Simulation summary

H-covered diamond(001)-2×1, neutral Sn atom on C's site, surface supercell of 1.01 nm² by HSE06-D3(BJ)//r²SCAN+rVV10 (remark: r2SCAN+rVV10 missed its lab check; includes a rearrangement of the surface) -> E_seg, 9th → 1st (outermost) layer (negative if favorable) -9.34 eV, energy change on moving the atom from the ninth to the second layer -6.28 eV, E_seg, 9th → 3rd layer, between dimer rows (negative if favorable) -3.83 eV, layer-9-to-layer-3 segregation energy, beneath-dimer-row position, negative values favour segregation -0.37 eV, ΔE(9→4) between dimer rows, negative when favorable -2.29 eV, segregation energy from the ninth to the fourth atomic layer (under a dimer row), negative if favourable 1.42 eV
clean Si(001)-2×1, strained by +3.0% in its plane, neutral C atom on Si's site, simulation cell of area 2.51 nm² by rev-vdW-DF2//r²SCAN+rVV10 (remark: r2SCAN+rVV10 missed its lab check; a bare dimer is flat rather than buckled in some state; on this stretched face a flat dimer may be lower) -> segregation energy from the ninth atomic layer to the top atomic layer (negative if favourable) -1.03 eV, E_seg(9→2), negative if favourable -0.53 eV, energy to move the atom from the ninth to the third atomic layer in the trough between dimer rows, negative if favourable 0.35 eV, E(layer 3, under a dimer row) − E(layer 9), negative if favorable -0.60 eV, layer-9-to-layer-4 segregation energy at a between-row site, negative for favourable segregation 0.32 eV, segregation energy from the ninth atomic layer to the fourth atomic layer (under a dimer row), negative if favorable -0.87 eV
3C-SiC(001) 2×1 covered by H, neutral Sn atom on Si's site, surface supercell of 1.52 nm² by HSE06-D3(BJ)//r²SCAN+rVV10 (remark: r2SCAN+rVV10 missed its lab check) -> E_seg, 9th → 1st (outermost) layer (negative if favorable) -1.36 eV, E_seg, 9th → 3rd layer, between dimer rows (negative if favorable) -0.19 eV, layer-9-to-layer-3 segregation energy, beneath-dimer-row position, negative values favour segregation 0.02 eV
H-terminated Si(001)-(2×1) under +1.5% in-plane strain, neutral Pb atom on Si's site, surface supercell of 2.44 nm² by rev-vdW-DF2//r²SCAN+rVV10 (remark: r2SCAN+rVV10 missed its lab check) -> E_seg, 9th → 1st (outermost) layer (negative if favorable) -0.12 eV, energy change on moving the atom from the ninth to the second layer -0.29 eV, E_seg, 9th → 3rd layer, between dimer rows (negative if favorable) -0.36 eV, layer-9-to-layer-3 segregation energy, beneath-dimer-row position, negative values favour segregation 0.10 eV, ΔE(9→4) between dimer rows, negative when favorable -0.26 eV, segregation energy from the ninth to the fourth atomic layer (under a dimer row), negative if favourable 0.19 eV